| Crystal | Symmetry | Theory | a [angstrom] | Lattice parameter b [angstrom] | Lattice parameter c [angstrom] |
|---|---|---|---|---|---|
| ZnVF₅ | #15 | DFT-r2SCAN | 8.514 | 6.123 | 7.473 |